Simulation summary

r2SCAN meta-GGA run on BaMnS3 [C2/c] finished: mean spins with what they induce (Mn) = 2.9 μB
r2SCAN meta-GGA run on LaFe6Si6 [P6/mmm] finished: colour CIELAB (L*) = 76, colour CIELAB (a*) = -3, colour CIELAB (b*) = 4, colour CIELAB (C*) = 5
r2SCAN meta-GGA run on PdTiZn [Ama2] finished: field gradient Vzz (Ti) = 1.20 ×10²¹ V/m², field gradient's asymmetry (Ti) = 0.31, quadrupole coupling size (Ti) = 7.18 MHz, highest NQR line (Ti) = 1.52 MHz, field gradient Vzz (Pd) = 2.39 ×10²¹ V/m², field gradient's asymmetry (Pd) = 0.13
r2SCAN meta-GGA run on AlMnSi [I4mm] finished: mean electron mass = 1.20 electron masses
r²SCAN shifted to the HSE06 gap run on NaOsO4 [I41/a] finished: refractive index at long wavelengths = 2.13, electronic permittivity = 4.53, refractive index at 589 nm = 2.09, birefringence at long wavelengths = 0.025, birefringence at 589 nm = 0.511, onset of direct absorption at 1 per μm = 2.02 eV
r2SCAN meta-GGA run on AsCo₂ [Fm3̄m] finished: mean interband ε2 from 800 to 2500 nm = 21
r²SCAN+rVV10 run on AsAu₂Te [Cm] (remark: metallic, and in good metals electrons carry most of the heat) finished: bulk over shear modulus = 2.79, longitudinal sound speed = 2.51 km/s, transverse sound speed = 1.24 km/s, mean sound speed = 1.39 km/s, Debye temperature = 144 K, minimum lattice thermal conductivity = 0.34 W/(m K)
r2SCAN meta-GGA run on CuSrZn₁₁ [C2/m] finished: resistivity times mean free path along worst axis = 14.2 ×10⁻¹⁶ Ω m²
r2SCAN meta-GGA run on ordered LaGa₃.₅Al₀.₅ [P4̄m2] finished: electrons per atom (filled shells, Ga 4p) = 2.1, band centre from the Fermi level (filled shells, Ga 4p) = -3.86 eV, electrons per atom (filled shells, Al 3p) = 1.9, band centre from the Fermi level (filled shells, Al 3p) = -4.06 eV
r2SCAN meta-GGA run on FeCo3Al2 [P4/mmm] finished: permittivity at 633 nm (ε1) = 4.9, permittivity at 633 nm (ε2) = 23
r2SCAN meta-GGA run on Au₄CdInY₂ [P4/mmm] finished: mean Bader charge (Y) = 1.80 e, mean Bader charge (Au) = -1.07 e, mean Bader charge (Cd) = 0.30 e, mean Bader charge (In) = 0.40 e
r2SCAN meta-GGA run on Cd₂KO₁₀P₃ [P2₁/m] finished: electrons per atom (filled shells, O 2p) = 5.1, band centre from the valence band top (filled shells, O 2p) = -2.92 eV